Crystal	Symmetry	Case	Theory	Remark	Result	measured
HfIrCoIn	F-43m	(110) surface, 4.5 Å film	HSEsol	doubtful	density of states within about 0.2 eV of the Fermi level 0.396 states/eV per atom	-
hexagonal Sc₂ZrS₃	P6₃/mmc	Mo-on-Zr substitution (MoZr), site fraction 1/6	PBEsol	-	substitution energy 3.3 eV	-
tetragonal YCoSb₂(101) surface	P4/nmm	t_film = 7.8 Å	PBEsol+DMFT	-	largest lasting moment of a d shell in the paramagnet 0.506 μB; largest instantaneous moment of a d shell 1.463 μB; mass enhancement of the quasiparticles 1.624	-
orthorhombic Sc₄GeTe₃	Cmmm	Sb-on-Ge substitution (SbGe), site fraction 1/4	HSE06	-	substitution energy 0.0 eV	-
orthorhombic Ba₅In₂Sn	Fmmm	neutral antisite Sn on the In sublattice (SnIn) (site 1 of 2), 32-atom host supercell	r²SCAN	-	largest shift of a host atom 0.057 Å	-
monoclinic ScInGa₂N₄	C2/m	Cd-on-Ga substitution (CdGa), site fraction 1/8	HSE06	doubtful: it includes the strain energy of another functional's geometry	substitution energy 3.4 eV	-
cubic Sr₂ZrGeO₆	Fm-3m	Bi-on-Ge substitution (BiGe), site fraction 1/4	r²SCAN	doubtful: the cell's symmetry or starting geometry may have kept it from a lower structure	net spin moment of the cell 0.407 μB; largest spin moment on one atom 0.083 μB	-
trigonal RbMgIrCl₆	P312	neutral F in an interstitial position (Fᵢ), 27-atom host supercell	LDA	-	net spin moment of the cell 0.998 μB; largest spin moment on one atom 0.251 μB	-
Ti5Sn	Cmmm	-	HSE06	-	calculated band gap 0.0 eV	-
Ba2Pt2In	C2/c	(010) surface, 9.3 Å film	HSE06	doubtful: it includes the strain energy of another functional's geometry	surface energy 0.8 J/m2	-
orthorhombic ZrGe(010) surface	Cmcm	t_film = 10.1 Å	PBEsol	-	calculated band gap 0.0 eV	bulk ZrGe (Pnma): band gap 0 eV (metallic, no gap)
KAuBr3	-	(100) film, about 11 Å thick (on the ordered crystal's own axes), with I for the outermost Br	BLYP+D3(BJ)	-	ionization potential 5.2 eV	-
Mg5STe4	I-4m2	-	HSE06	-	calculated smallest direct gap 3.033 eV	-
trigonal SnPt₄Se₁₀	P-3m1	neutral interstitial Pt (Ptᵢ), 45-atom host supercell	HSE12s	doubtful: the cells may differ in a second way, such as a distortion that only some of them made, so their differences needn't come from the stated change	density of states within about 0.4 eV of the Fermi level 0.123 states/eV per atom	-
Sc5Pd4Al	P4/mmm	(110) surface, 4.6 Å film	PBEsol	-	calculated band gap 0.0 eV	-
Li3Hg2In3Se3S5	P1	-	TPSS	doubtful: it includes the strain energy of another functional's geometry	formation energy -0.7 eV/atom	-